DFT results

Task: estimate the r2SCAN meta-GGA result for Fe₄Zn₈Zr (I4/mmm).
Answer: avg. Bader charge (Zr) 1.54 e, avg. Bader charge (Fe) -0.07 e and avg. Bader charge (Zn) -0.16 e

Task: estimate the r2SCAN meta-GGA result for KScS2 (R-3m).
Answer: avg. Bader charge (K) 0.80 e, avg. Bader charge (Sc) 1.90 e and avg. Bader charge (S) -1.35 e

Task: estimate the r²SCAN+U result for CoP2O6 (C2/c).
Answer: avg. Bader charge (Co) 1.53 e, avg. Bader charge (P) 3.89 e and avg. Bader charge (O) -1.55 e

Q: What does r²SCAN+rVV10 give for Rb₂SeSnTe₂ (P1̄)?
A: The avg. Bader charge (Rb) is 0.80 e, the avg. Bader charge (Sn) is 1.00 e, the avg. Bader charge (Te) is -0.86 e and the avg. Bader charge (Se) is -0.88 e.